First-principles data

gas-phase reaction Al(CH2CHCH2)(C2H5)2 → AlH(CH2CHCH2)(C2H5) + C2H4 by PBE0-D3(BJ) (remark: a bond opens before this saddle, over an unknown barrier) => magnitude of the transition state's imaginary frequency 610 cm-1, C-H distance in the transition state (breaking bond) 1.768 Å, Al-C distance in the transition state (breaking bond) 2.146 Å, Al-H distance in the transition state (forming bond) 1.664 Å
gas-phase reaction Se(iBu)2 → SeH(iBu) + Me2C=CH2 by PBE0-D3(BJ) => magnitude of the transition state's imaginary frequency 1782 cm-1, C-H distance in the transition state (breaking bond) 1.293 Å, Se-C distance in the transition state (breaking bond) 2.768 Å, Se-H distance in the transition state (forming bond) 1.942 Å
gas-phase reaction GaCp3 + H2O → GaCp2(OH) + CpH by PBE0-D3(BJ) => magnitude of the transition state's imaginary frequency 985 cm-1, O-H distance in the transition state (breaking bond) 1.344 Å, Ga-C distance in the transition state (breaking bond) 3.221 Å, C-H distance in the transition state (forming bond) 1.321 Å, Ga-O distance in the transition state (forming bond) 1.901 Å
gas-phase reaction ZrCp2Me2 + NH3 → ZrCp2Me(NH2) + CH4 by PBE0-D3(BJ) => magnitude of the transition state's imaginary frequency 1314 cm-1, N-H distance in the transition state (breaking bond) 1.308 Å, Zr-C distance in the transition state (breaking bond) 2.615 Å, C-H distance in the transition state (forming bond) 1.380 Å, Zr-N distance in the transition state (forming bond) 2.304 Å
the gas-phase reaction GaH2(OEt) → GaH + EtOH by PBE0-D3(BJ) => magnitude of the transition state's imaginary frequency 1442 cm-1, Ga-H distance in the transition state (breaking bond) 1.638 Å, Ga-O distance in the transition state (breaking bond) 1.980 Å, O-H distance in the transition state (forming bond) 1.396 Å
gas-phase reaction HfCp2Cl2 + H2O → HfCp2Cl(OH) + HCl by PBE0-D3(BJ) => magnitude of the transition state's imaginary frequency 90 cm-1, O-H distance in the transition state (breaking bond) 1.064 Å, Hf-Cl distance in the transition state (breaking bond) 3.454 Å, Cl-H distance in the transition state (forming bond) 1.734 Å, Hf-O distance in the transition state (forming bond) 2.162 Å
gas-phase reaction CH2NH → HCN + H2 by PBE0-D3(BJ) => magnitude of the transition state's imaginary frequency 2325 cm-1, N-H distance in the transition state (breaking bond) 1.417 Å, C-H distance in the transition state (breaking bond) 1.481 Å, H-H distance in the transition state (forming bond) 1.081 Å
gas-phase reaction SiMeCl3 + H2O → SiCl3(OH) + CH4 by PBE0-D3(BJ) => magnitude of the transition state's imaginary frequency 1316 cm-1, O-H distance in the transition state (breaking bond) 1.155 Å, Si-C distance in the transition state (breaking bond) 2.132 Å, C-H distance in the transition state (forming bond) 1.436 Å, Si-O distance in the transition state (forming bond) 1.778 Å
gas-phase reaction Sn(NMe2)2 → SnH(NMe2) + MeN=CH2 by PBE0-D3(BJ) => magnitude of the transition state's imaginary frequency 707 cm-1, C-H distance in the transition state (breaking bond) 1.675 Å, Sn-N distance in the transition state (breaking bond) 2.336 Å, Sn-H distance in the transition state (forming bond) 1.895 Å
the gas-phase reaction PH2(NCO) → PH + HNCO by PBE0-D3(BJ) => magnitude of the transition state's imaginary frequency 663 cm-1, P-H distance in the transition state (breaking bond) 1.817 Å, P-N distance in the transition state (breaking bond) 1.913 Å, N-H distance in the transition state (forming bond) 1.107 Å
gas-phase reaction MoOCl4 + H2 → Mo(O)HCl3 + HCl by PBE0-D3(BJ) => magnitude of the transition state's imaginary frequency 255 cm-1, H-H distance in the transition state (breaking bond) 0.939 Å, Mo-Cl distance in the transition state (breaking bond) 2.608 Å, Cl-H distance in the transition state (forming bond) 1.569 Å, Mo-H distance in the transition state (forming bond) 1.813 Å
gas-phase reaction Cu(dmap)2 + HF → CuF(dmap) + Hdmap, dmap: 1-dimethylamino-2-propoxo by PBE0-D3(BJ) => magnitude of the transition state's imaginary frequency 132 cm-1, F-H distance in the transition state (breaking bond) 1.350 Å, Cu-O distance in the transition state (breaking bond) 2.135 Å, O-H distance in the transition state (forming bond) 1.060 Å, Cu-F distance in the transition state (forming bond) 2.200 Å
gas-phase reaction ReO3(OiPr) → ReO3H + Me2CO by PBE0-D3(BJ) => magnitude of the transition state's imaginary frequency 435 cm-1, C-H distance in the transition state (breaking bond) 1.638 Å, Re-O distance in the transition state (breaking bond) 2.135 Å, Re-H distance in the transition state (forming bond) 1.770 Å
gas-phase reaction InH2(OiPr) → InH3 + Me2CO by PBE0-D3(BJ) => magnitude of the transition state's imaginary frequency 654 cm-1, C-H distance in the transition state (breaking bond) 1.718 Å, In-O distance in the transition state (breaking bond) 2.231 Å, In-H distance in the transition state (forming bond) 1.858 Å
gas-phase reaction Mo((CH3)3CN)2(N(CH3)2)2 → Mo((CH3)3CN)2(CH3NCH2) + HN(CH3)2 by PBE0-D3(BJ) => magnitude of the transition state's imaginary frequency 1533 cm-1, C-H distance in the transition state (breaking bond) 1.462 Å, Mo-N distance in the transition state (breaking bond) 2.126 Å, N-H distance in the transition state (forming bond) 1.342 Å
gas-phase reaction Ti(iBu)Cl3 → TiHCl3 + Me2C=CH2 by PBE0-D3(BJ) => magnitude of the transition state's imaginary frequency 120 cm-1, C-H distance in the transition state (breaking bond) 1.927 Å, Ti-C distance in the transition state (breaking bond) 2.423 Å, Ti-H distance in the transition state (forming bond) 1.662 Å
gas-phase reaction Hf(OMe)4 + HF → HfF(OMe)3 + MeOH by PBE0-D3(BJ) => magnitude of the transition state's imaginary frequency 176 cm-1, F-H distance in the transition state (breaking bond) 1.071 Å, Hf-O distance in the transition state (breaking bond) 2.072 Å, O-H distance in the transition state (forming bond) 1.283 Å, Hf-F distance in the transition state (forming bond) 2.338 Å
gas-phase reaction BMe2(nPr) → BHMe2 + propene by ωB97M-V => magnitude of the transition state's imaginary frequency 311 cm-1, C-H distance in the transition state (breaking bond) 1.819 Å, B-C distance in the transition state (breaking bond) 1.818 Å, B-H distance in the transition state (forming bond) 1.235 Å
gas-phase reaction WOF4 + SiH4 → W(O)HF3 + SiH3F by PBE0-D3(BJ) => magnitude of the transition state's imaginary frequency 295 cm-1, Si-H distance in the transition state (breaking bond) 1.692 Å, W-F distance in the transition state (breaking bond) 2.071 Å, W-H distance in the transition state (forming bond) 1.919 Å, F-Si distance in the transition state (forming bond) 1.862 Å
gas-phase reaction ZnH(CF3) → Zn + CHF3 by PBE0-D3(BJ) => magnitude of the transition state's imaginary frequency 926 cm-1, Zn-H distance in the transition state (breaking bond) 1.539 Å, Zn-C distance in the transition state (breaking bond) 2.526 Å, C-H distance in the transition state (forming bond) 2.178 Å
gas-phase reaction IrHF5 → IrF4 + HF by PBE0-D3(BJ) => magnitude of the transition state's imaginary frequency 1266 cm-1, Ir-H distance in the transition state (breaking bond) 1.633 Å, Ir-F distance in the transition state (breaking bond) 1.988 Å, F-H distance in the transition state (forming bond) 1.376 Å
gas-phase reaction W(OEt)6 + NH3 → W(NH2)(OEt)5 + EtOH by PBE0-D3(BJ) => magnitude of the transition state's imaginary frequency 311 cm-1, N-H distance in the transition state (breaking bond) 1.363 Å, W-O distance in the transition state (breaking bond) 2.425 Å, O-H distance in the transition state (forming bond) 1.100 Å, W-N distance in the transition state (forming bond) 2.179 Å
gas-phase reaction Si(OMe)3(O2CH) → SiH(OMe)3 + CO2 by PBE0-D3(BJ) => magnitude of the transition state's imaginary frequency 466 cm-1, C-H distance in the transition state (breaking bond) 1.430 Å, Si-O distance in the transition state (breaking bond) 2.101 Å, Si-H distance in the transition state (forming bond) 1.636 Å
gas-phase reaction SeH(OtBu) → SeH(OH) + Me2C=CH2 by PBE0-D3(BJ) => magnitude of the transition state's imaginary frequency 1218 cm-1, C-H distance in the transition state (breaking bond) 1.294 Å, O-C distance in the transition state (breaking bond) 2.143 Å, O-H distance in the transition state (forming bond) 1.321 Å
gas-phase reaction Hdmap → CH3N(CH3)CH2CHCH2 + H2O, Hdmap: 1-dimethylamino-2-propanol by PBE0-D3(BJ) => magnitude of the transition state's imaginary frequency 1868 cm-1, C-H distance in the transition state (breaking bond) 1.477 Å, C-O distance in the transition state (breaking bond) 1.792 Å, O-H distance in the transition state (forming bond) 1.203 Å
gas-phase reaction PH2F → PH + HF by PBE0-D3(BJ) => magnitude of the transition state's imaginary frequency 1163 cm-1, P-H distance in the transition state (breaking bond) 1.689 Å, P-F distance in the transition state (breaking bond) 2.041 Å, F-H distance in the transition state (forming bond) 1.082 Å
gas-phase reaction Ta(NEt2)5 + H2S → Ta(NEt2)4(SH) + HNEt2 by PBE0-D3(BJ) => magnitude of the transition state's imaginary frequency 546 cm-1, S-H distance in the transition state (breaking bond) 1.501 Å, Ta-N distance in the transition state (breaking bond) 2.187 Å, N-H distance in the transition state (forming bond) 1.555 Å, Ta-S distance in the transition state (forming bond) 3.033 Å
gas-phase reaction BCl2(OEt) → BCl2(OH) + C2H4 by PBE0-D3(BJ) => magnitude of the transition state's imaginary frequency 1414 cm-1, C-H distance in the transition state (breaking bond) 1.284 Å, O-C distance in the transition state (breaking bond) 2.106 Å, O-H distance in the transition state (forming bond) 1.404 Å
gas-phase reaction Sn(tBu)(NMe2)3 + HF → Sn(tBu)F(NMe2)2 + HNMe2 by PBE0-D3(BJ) => magnitude of the transition state's imaginary frequency 178 cm-1, F-H distance in the transition state (breaking bond) 1.208 Å, Sn-N distance in the transition state (breaking bond) 2.155 Å, N-H distance in the transition state (forming bond) 1.195 Å, Sn-F distance in the transition state (forming bond) 2.835 Å
gas-phase reaction S(OiPr)2 → S(OH)(OiPr) + propene by PBE0-D3(BJ) => magnitude of the transition state's imaginary frequency 1023 cm-1, C-H distance in the transition state (breaking bond) 1.256 Å, O-C distance in the transition state (breaking bond) 2.304 Å, O-H distance in the transition state (forming bond) 1.399 Å
gas-phase reaction SnMe3(OEt) → SnMe3(OH) + C2H4 by PBE0-D3(BJ) => magnitude of the transition state's imaginary frequency 1432 cm-1, C-H distance in the transition state (breaking bond) 1.592 Å, O-C distance in the transition state (breaking bond) 1.652 Å, O-H distance in the transition state (forming bond) 1.124 Å
gas-phase reaction SiEtF3 → SiHF3 + C2H4 by PBE0-D3(BJ) => magnitude of the transition state's imaginary frequency 570 cm-1, C-H distance in the transition state (breaking bond) 1.791 Å, Si-C distance in the transition state (breaking bond) 2.125 Å, Si-H distance in the transition state (forming bond) 1.565 Å